We ran r2SCAN+rVV10 on LiCuMo2N4 (R3m) and found that its volumetric mass density is 6.73 g/cm^3, its signed distance to the hull of all other phases (positive above) is 200 meV/atom, its cohesive energy is 5.06 eV per atom and its Fermi-level density of states is 0.45 per eV per atom.
When orthorhombic Ta3Ge (Pnma) is calculated with r2SCAN, the volumetric mass density is 14.76 g/cm^3, the signed distance to the hull of all other phases (positive above) is 88 meV/atom, the cohesive energy is 7.18 eV per atom and the Fermi-level density of states is 0.49 per eV per atom. Experiment gives Ta3Ge (Fe3P type, I-4) a density of 14.83 g/cm³ (X-ray density, X-ray powder diffraction).
When AgCd2InS4 (I-4) is calculated with HSE06, the HSE06 maximum zone-center phonon frequency without the non-analytical term correction is 315 cm^-1, the HSE06 integrated intensity of the strongest infrared band is 825 km/mol per formula unit, the volume-normalised total infrared band strength at the HSE06 level is 10.84 km/mol per Å³, the relative contribution of the most intense peak to the total infrared intensity at the HSE06 level is 38 % and the HSE06 frequency of the most intense IR mode is 216 cm^-1.
We ran r2SCAN on tetragonal BaPbTi2O6 (I4mm) and found that its volumetric mass density is 6.83 g/cm^3, its signed distance to the hull of all other phases (positive above) is 4 meV/atom and its cohesive energy is 6.08 eV per atom.
When cubic Mo7Si (Pm-3) is calculated with linear response in PBEsol, the electron-phonon coupling constant is 0.85.
When RhVO4 (P-421m) (no spin) is calculated with r2SCAN+U, the mean atomic volume is 10 Å^3/atom.
When Ca5Co2Sc2O12 (C2) is calculated with r2SCAN+U, the shear modulus G is 66 GPa and the tensile modulus is 167 GPa.
We ran r2SCAN on cubic PoO2 (Pa-3) and found that its volumetric mass density is 9.40 g/cm^3, its signed distance to the hull of all other phases (positive above) is 77 meV/atom and its cohesive energy is 3.63 eV per atom. Measurements on PoO2 (Fm-3m) find a density of 8.9 g/cm³.
When monoclinic Li2Ga3AlAs2Te4 (Cm) is calculated with an optimally tuned hybrid (PBE-based, with a spin-orbit correction), the computed band gap indirectness (E_dir − Eg) from the optimally tuned hybrid is 0.00 eV.
When trigonal CdZnHf2N4 (P3m1) is calculated with r2SCAN+rVV10, the shear modulus G is 71.1 GPa and the tensile modulus is 190 GPa.
We ran r2SCAN on cubic CsSbO3 (Fd-3m) and found that its volumetric mass density is 6.29 g/cm^3, its signed distance to the hull of all other phases (positive above) is 128 meV/atom and its cohesive energy is 3.90 eV per atom.
We ran r2SCAN on a (1 0 0)-oriented surface of cubic MgAl3Si5 (P-43m) and found that its surface energy γ is 0.9 J m-2.
When delafossite CuScO2 (R-3m) is calculated with r2SCAN+U, the shear modulus G is 47 GPa and the tensile modulus is 128 GPa.
When Li2SrSiTe4 (P3121) is calculated with r2SCAN+rVV10, the ΔEf is -1.0 eV per atom.
When MgGa6Al5Nb3O24 (Cm) is calculated with r2SCAN, harmonic, the lowest Γ-point optical phonon frequency (r2SCAN, negative if imaginary) is 55 cm^-1, the highest Γ-point phonon frequency without LO-TO splitting (r2SCAN) is 850 cm^-1, the lowest cell-doubling phonon frequency (r2SCAN, negative if imaginary) is 35 cm^-1, the max. imag. phonon freq. (r2SCAN, listed as negative, 0 if none) is 0 cm^-1, the maximum phonon wavenumber at the r2SCAN level is 864 cm^-1 and the average phonon frequency ⟨ω⟩ calculated with r2SCAN is 422 cm^-1.
We ran r2SCAN on K6Ni3Sb2P4 (Cmcm) and found that its ion-clamped dielectric constant (r²SCAN) is 9.30.
We ran r2SCAN+D4 on XeF2 (I4/mmm) and found that its mean atomic volume is 21 Å^3/atom.
When tetragonal ThAsS (P4/nmm) is calculated with r2SCAN+rVV10, from the optical spectrum, the Drude plasma frequency is 5.37 eV.
We ran r2SCAN on rhombohedral KBaBiTeO6 (R3) and found that its ion-clamped dielectric constant (r²SCAN) is 4.79.
We ran r2SCAN on the (001) surface of In4Se5 (I4/m) and found that its work function φ is 4.4 eV.
We ran r2SCAN+rVV10 on a (1 1 0)-oriented surface of orthorhombic Al5AsP4 (Cmc21) and found that its surface energy γ is 1.0 J m-2.
We ran r2SCAN on cubic La4Ir6O19 (I23) (remark: the magnetic order is undecided) and found that its total magnetic moment per atom is 0.1 Bohr magnetons per atom.
When tetragonal GaN (P4/nmm) is calculated with r2SCAN+rVV10, the computed energy band gap is 1.2 eV. In experiments on GaN (2H, P63mc), the band gap is 3.4 eV.
We ran r2SCAN on orthorhombic AlSbO4 (Cmmm) (temperature: 300) and found that its c-axis lattice thermal conductivity at 300 K from the Boltzmann transport equation with r2SCAN is 58.41 W m-1 K-1 and its ratio of lattice thermal conductivity to coefficient of linear thermal expansion at 300 K (r2SCAN) is 9.72 MW/m.
When hexagonal ScVN2 (P63/mmc) is calculated with r2SCAN, the computed energy band gap is 0.1 eV.
We ran r2SCAN on monoclinic La2Nb12W3O37 (C2/m) and found that its volumetric mass density is 5.71 g/cm^3, its signed distance to the hull of all other phases (positive above) is 70 meV/atom, its cohesive energy is 6.77 eV per atom and its Fermi-level density of states is 0.25 per eV per atom.
We ran derived from AMSET without the carriers' screening of phonons (r2SCAN's bands fitted to HSE06's, with spin-orbit coupling), and from the phonons' Boltzmann equation (r2SCAN+rVV10) on tetragonal Ag2MgGeTe4 (I-4) (temperature: 300) and found that its maximum n-type thermoelectric figure of merit at 900 K (κL scaled from 300 K) is 2.32.
When cubic Mg3TaN3F (Pm-3m) is calculated with PBEsol, the mean atomic volume is 10 Å^3/atom.
We ran r2SCAN on a (1 0 -1)-oriented surface of monoclinic La2SiO5 (P21/c) and found that its ionization potential is 6.0 eV.
When tetragonal Pt2TiO6 (P42/mnm) (pair: Pt Ti) is calculated with PET-MAD, in a cluster expansion on structures that the potential relaxed and DFT didn't (remark: not scaled to DFT), the proportion of anti-site defects at 1000 K (MLIP-based CE, DFT-scaled) is 66.7 % and the ordering energy ΔE_ord (CE of a machine-learned interatomic potential, with scaling to DFT) is 5 meV/atom.
We ran r2SCAN+U on monoclinic V2W2O11 (P21/c) and found that its ΔEf is -2.2 eV per atom.
When orthorhombic NaFePO4 (Pna21) is calculated with r2SCAN+U (remark: without LO-TO splitting), the highest Γ-point phonon frequency is 1142 cm^-1.